Calculated properties

When Al3PtY3Ge2 in P-62m, hexagonal is calculated with r2SCAN, the calculated band gap is 0.00 eV.
We ran LAK on a carbon dopant on a boron site (C_B) in CrB-type NiB (dopant: C, 25%) and found that its electronic DOS in a window of about ±0.4 eV centered on the Fermi energy is 0.383 states/eV per atom.
We ran HSE06 on the (110) facet of Ti4NO in I4_1md, tetragonal (thickness t = 12.3 Å) and found that its electronic DOS in a window of about ±0.2 eV centered on the Fermi energy is 0.622 states/eV per atom.
When a manganese dopant on a tantalum site (Mn_Ta) in D022 Al3Ta (1/9 substitution) is calculated with HSE06, the electronic DOS in a window of about ±0.4 eV centered on the Fermi energy is 0.146 states/eV per atom, the near-EF spin polarization is -6.57 %, the net magnetic moment of the simulation cell (spin only) is 2.693 μB and the maximum site-projected spin moment is 3.658 μB.
When a neutral Ta vacancy (next to 12 Fe, 3 Mg and 1 Ta) in MgTa3Fe8 in P3m1 (36-atom cell) is calculated with PBEsol+DMFT, the maximum dynamically screened moment of a d shell in the paramagnetic state is 1.054 μB and the maximum instantaneous local moment of a d shell is 2.072 μB.
When the (110) facet of ZnAuGe in F-43m, cubic (thickness t = 10.7 Å) is calculated with r2SCAN, the E_surf is 0.79 J m⁻².
We ran MACE-MPA-0 (machine-learned potential) on TlGaS2 in I222 and found that its V/N is 24.7 Å³/atom.
When the (010) facet of Al2InAsSb2 in Imm2, orthorhombic (thickness t = 19.4 Å) is calculated with TASK, the calculated band gap is 1.41 eV.
We ran PBEsol on a neutral aluminum-site vacancy (V_Al) (site 2 of 2) in Al2Ga4PAs5 in R3, rhombohedral (48-atom supercell, referenced to the pure elements) (remark: doubtful) and found that its E_form is 3.55 eV.
When MnV2Ti in Immm, orthorhombic is calculated with MACE-MPA-0 (machine-learned potential), the V/N is 13.4 Å³/atom.
We ran PBEsol+DMFT on MnCo2Sn in P4/mmm and found that its maximum dynamically screened moment of a d shell in the paramagnetic state is 3.530 μB and its maximum instantaneous local moment of a d shell is 3.681 μB.
We ran HSE06 on the (110) facet of InZnAgPd in F-43m, cubic (thickness t = 9.0 Å) and found that its vacuum work function is 4.47 eV.